First-principles data

Compound	Symmetry	Functional	Result
Cs2SnSe2S	C2/m	r²SCAN+rVV10	band centre from the valence band top (filled shells, Se 4p) -0.81 eV; electrons per atom (filled shells, S 3p) 4.8; band centre from the valence band top (filled shells, S 3p) -2.03 eV
Li2CeAs2	P-3m1	r2SCAN meta-GGA	band centre from the valence band top (filled shells, As 4p) -1.24 eV
LiBaBiS3	Pnma	r2SCAN meta-GGA	band centre from the valence band top (filled shells, S 3p) -2.00 eV
Na2TlAg3Br6	C2/m	r²SCAN+rVV10	band centre from the valence band top (filled shells, Br 4p) -2.91 eV
Ag2MgGeS4	I-4	r2SCAN meta-GGA	band centre from the valence band top (filled shells, S 3p) -2.82 eV
Cs2PuI2Br4	C2/m	r²SCAN+U	band centre from the valence band top (filled shells, I 5p) -0.84 eV; electrons per atom (filled shells, Br 4p) 5.4; band centre from the valence band top (filled shells, Br 4p) -1.50 eV
MgZnSnSe4	I-4	r²SCAN+rVV10	band centre from the valence band top (filled shells, Se 4p) -2.00 eV
CsRbHfTe3	C2/c	r²SCAN+rVV10	band centre from the valence band top (filled shells, Te 5s) -10.31 eV; electrons per atom (filled shells, Te 5p) 4.8; band centre from the valence band top (filled shells, Te 5p) -1.80 eV
CoPa6Br15	Im-3m	r²SCAN+U+rVV10	band centre from the valence band top (filled shells, Br 4p) -4.35 eV
U2H2Br3Cl	P3m1	r²SCAN+rVV10	band centre from the valence band top (filled shells, Br 4p) -4.54 eV; electrons per atom (filled shells, Cl 3p) 5.3; band centre from the valence band top (filled shells, Cl 3p) -5.38 eV
RbNaThSe3	P21/m	r²SCAN+rVV10	band centre from the valence band top (filled shells, Se 4p) -1.28 eV
Tl3La2AcTe6	C2/m	r²SCAN+rVV10	band centre from the valence band top (filled shells, Te 5p) -2.03 eV
CsTbCdTe3	Cmcm	r²SCAN+rVV10	band centre from the valence band top (filled shells, Te 5s) -10.48 eV; electrons per atom (filled shells, Te 5p) 4.9; band centre from the valence band top (filled shells, Te 5p) -1.80 eV
Cs2PbZn2Te4	C2/m	r²SCAN+rVV10	band centre from the valence band top (filled shells, Zn 3d) -7.00 eV; electrons per atom (filled shells, Te 5s) 1.8; band centre from the valence band top (filled shells, Te 5s) -10.64 eV; electrons per atom (filled shells, Te 5p) 5.0; band centre from the valence band top (filled shells, Te 5p) -1.91 eV
Ba5In4Te4S7	Imm2	r²SCAN+rVV10	band centre from the valence band top (filled shells, Te 5s) -10.38 eV; electrons per atom (filled shells, Te 5p) 4.7; band centre from the valence band top (filled shells, Te 5p) -1.74 eV; electrons per atom (filled shells, S 3p) 5.1; band centre from the valence band top (filled shells, S 3p) -1.98 eV
Rb3NaPu2Se6	C2/m	r²SCAN+rVV10	band centre from the valence band top (filled shells, Se 4p) -1.40 eV